SnSi3CGe3 in Cm by GFN1-xTB (tight binding) -> shear modulus (Hill average) 40.68 GPa, Young's modulus (Hill average) 106.8 GPa, Poisson's ratio (Hill average) 0.312, Vickers hardness (empirical estimate) 6.143 GPa, longitudinal speed of sound in a polycrystal 5.775 km/s, transverse speed of sound in a polycrystal 3.019 km/s
HfSiC2 in R3m by PET-OMat-S (machine-learned potential) -> shear modulus (Hill average) 54.40 GPa, Young's modulus (Hill average) 146.5 GPa, elastic constant C11 272.4 GPa, elastic constant C12 87.69 GPa, elastic constant C13 94.88 GPa, elastic constant C33 343.0 GPa
Ta5WN6 in Pmm2, orthorhombic by PET-OMAD-S (machine-learned potential) -> shear modulus (Hill average) 198.3 GPa, Young's modulus (Hill average) 494.5 GPa, Poisson's ratio (Hill average) 0.247, longitudinal speed of sound in a polycrystal 6.193 km/s, transverse speed of sound in a polycrystal 3.589 km/s, elastic Debye temperature 540.8 K
GaAlPSb in Pmm2 by PBE -> shear modulus (Hill average) 36.49 GPa, Young's modulus (Hill average) 90.96 GPa